At the optB88-vdW//r2SCAN+rVV10 level, the reaction O-[C4H12NSi]* + AlMe3 → O-AlMe2* + [C4H12NSi]Me (AlMe3 = trimethylaluminium) at a full inhibitor layer of bis(dimethylamino)dimethylsilane (bound by SiMe2(NMe2)2 + H* → SiC4H12N* + C2H7N; 2.1 per nm²), less one molecule per cell, on amorphous SiO2 surface bearing 4.1 OH groups per nm² (1.45 nm² of surface per supercell) (remark: not checked against measurements; one patch of a glass that a learned potential made; the reference layer relaxed to a lower form; the slab has a lower form) shows an apparent barrier (transition state vs. separated reactants) of 0.84 eV, an activation barrier relative to the adsorbed state of 2.01 eV, a reaction energy before product desorption, relative to the separated reactants of -0.96 eV and a ΔE_rxn (separated reactants → separated products) of 0.25 eV.